We ran ωB97M(2)//PBE0-D3(BJ) on the gas-phase reaction SiHMe(OEt)2 → SiHMe(OEt) + OEt (remark: not checked against measurements) and found that its reaction enthalpy for bond cleavage at 298 K is 501.1 kJ mol⁻¹. When the gas-phase reaction InHF2 → InF2 + H is calculated with PBE0-D3(BJ) (remark: not checked against measurements), the reaction enthalpy for bond cleavage at 298 K is 275.0 kJ mol⁻¹ and the reaction entropy at 298 K and 1 bar is 114 J/(mol K). When the gas-phase reaction SiH3Br → SiH3 + Br is calculated with CCSD(T)//PBE0-D3(BJ), the reaction enthalpy for bond cleavage at 298 K is 381.0 kJ mol⁻¹. When the gas-phase reaction AsH2(iPr) → AsH2 + iPr is calculated with r²SCAN-D4//PBE0-D3(BJ), the reaction enthalpy for bond cleavage at 298 K is 218.6 kJ mol⁻¹. When the gas-phase reaction AlEt3(PMe3) → AlEt3 + PMe3 is calculated with PBE0-D3(BJ) (remark: this method missed its lab check), the reaction enthalpy for bond cleavage at 298 K is 105.3 kJ mol⁻¹ and the reaction entropy at 298 K and 1 bar is 173 J/(mol K). We ran ωB97M(2)//PBE0-D3(BJ) on the gas-phase reaction CrO2(OtBu)2 → CrO2(OtBu) + OtBu (remark: not checked against measurements) and found that its reaction enthalpy for bond cleavage at 298 K is 361.8 kJ mol⁻¹. When the gas-phase reaction Al(SiMe3)Cl2 → AlCl2 + SiMe3 is calculated with ωB97M(2)//PBE0-D3(BJ) (remark: not checked against measurements), the reaction enthalpy for bond cleavage at 298 K is 300.2 kJ mol⁻¹. We ran ωB97M-V//PBE0-D3(BJ) on the gas-phase reaction NbCl4(OSiMe3) → NbCl4 + OSiMe3 (remark: not checked against measurements) and found that its reaction enthalpy for bond cleavage at 298 K is 382.4 kJ mol⁻¹, its Gibbs free energy of reaction at 298 K and 1 bar is 327 kJ mol⁻¹, its Gibbs free energy of reaction at 500 K and 1 bar is 287 kJ mol⁻¹ and its Gibbs free energy of reaction at 700 K and 1 bar is 248 kJ mol⁻¹. We ran r²SCAN-D4//PBE0-D3(BJ) on the gas-phase reaction ZrCl4(OMe2) → ZrCl4 + Me2O (remark: not checked against measurements) and found that its reaction enthalpy for bond cleavage at 298 K is 65.7 kJ mol⁻¹. When the gas-phase reaction Pb(OiPr)2 → Pb(OiPr) + OiPr is calculated with r²SCAN-D4//PBE0-D3(BJ) (remark: not checked against measurements), the reaction enthalpy for bond cleavage at 298 K is 267.0 kJ mol⁻¹. We ran PBE0-D3(BJ) on the gas-phase reaction AlCl2(O2CH) → AlCl2 + O2CH (remark: not checked against measurements) and found that its reaction enthalpy for bond cleavage at 298 K is 535.6 kJ mol⁻¹ and its reaction entropy at 298 K and 1 bar is 189 J/(mol K). We ran ωB97M(2)//PBE0-D3(BJ) on the gas-phase reaction GeH3F → GeH3 + F and found that its reaction enthalpy for bond cleavage at 298 K is 523.0 kJ mol⁻¹. When the gas-phase reaction PMe2(OMe) → PMe2 + OMe is calculated with CCSD(T)//PBE0-D3(BJ) (remark: not checked against measurements), the reaction enthalpy for bond cleavage at 298 K is 354.3 kJ mol⁻¹. We ran PBE0-D3(BJ) on the gas-phase reaction MoCl5Br → MoCl5 + Br and found that its reaction enthalpy for bond cleavage at 298 K is 68.2 kJ mol⁻¹ and its reaction entropy at 298 K and 1 bar is 139 J/(mol K). When the gas-phase reaction Y(tBu)3 → Y(tBu)2 + tBu is calculated with ωB97M-V//PBE0-D3(BJ) (remark: not checked against measurements), the reaction enthalpy for bond cleavage at 298 K is 247.7 kJ mol⁻¹, the Gibbs free energy of reaction at 298 K and 1 bar is 188 kJ mol⁻¹, the Gibbs free energy of reaction at 500 K and 1 bar is 146 kJ mol⁻¹ and the Gibbs free energy of reaction at 700 K and 1 bar is 104 kJ mol⁻¹. We ran ωB97M(2)//PBE0-D3(BJ) on the gas-phase reaction BCl(OH)2 → B(OH)2 + Cl (remark: not checked against measurements) and found that its reaction enthalpy for bond cleavage at 298 K is 509.8 kJ mol⁻¹. We ran r²SCAN-D4//PBE0-D3(BJ) on the gas-phase reaction Si(SiH3)F3 → Si(SiH3)F2 + F and found that its reaction enthalpy for bond cleavage at 298 K is 648.4 kJ mol⁻¹. When the gas-phase reaction Ti(NHMe)4 → Ti(NHMe)3 + NHMe is calculated with CCSD(T)//PBE0-D3(BJ) (remark: not checked against measurements), the reaction enthalpy for bond cleavage at 298 K is 353.6 kJ mol⁻¹. When the gas-phase reaction InBr3(NCMe) → InBr3 + MeCN (NCMe: acetonitrile) is calculated with r²SCAN-D4//PBE0-D3(BJ) (remark: this method missed its lab check), the reaction enthalpy for bond cleavage at 298 K is 79.2 kJ mol⁻¹. When the gas-phase reaction La(vinyl)Cl2 → LaCl2 + vinyl is calculated with CCSD(T)//PBE0-D3(BJ) (remark: not checked against measurements), the reaction enthalpy for bond cleavage at 298 K is 335.0 kJ mol⁻¹. When the gas-phase reaction InBr3(PMe3) → InBr3 + PMe3 is calculated with r²SCAN-D4//PBE0-D3(BJ) (remark: this method missed its lab check), the reaction enthalpy for bond cleavage at 298 K is 138.4 kJ mol⁻¹. When the gas-phase reaction HfMeCl3 → HfMeCl2 + Cl is calculated with ωB97M-V//PBE0-D3(BJ) (remark: not checked against measurements), the reaction enthalpy for bond cleavage at 298 K is 523.1 kJ mol⁻¹, the Gibbs free energy of reaction at 298 K and 1 bar is 477 kJ mol⁻¹, the Gibbs free energy of reaction at 500 K and 1 bar is 447 kJ mol⁻¹ and the Gibbs free energy of reaction at 700 K and 1 bar is 416 kJ mol⁻¹. We ran ωB97M-V//PBE0-D3(BJ) on the gas-phase reaction SnCpCl3 → SnCpCl2 + Cl and found that its reaction enthalpy for bond cleavage at 298 K is 357.9 kJ mol⁻¹, its Gibbs free energy of reaction at 298 K and 1 bar is 313 kJ mol⁻¹, its Gibbs free energy of reaction at 500 K and 1 bar is 282 kJ mol⁻¹ and its Gibbs free energy of reaction at 700 K and 1 bar is 251 kJ mol⁻¹. When the gas-phase reaction CuCp → Cu + Cp is calculated with ωB97M-V//PBE0-D3(BJ) in PySCF (remark: not checked against measurements), the reaction enthalpy for bond cleavage at 298 K is 238.1 kJ mol⁻¹.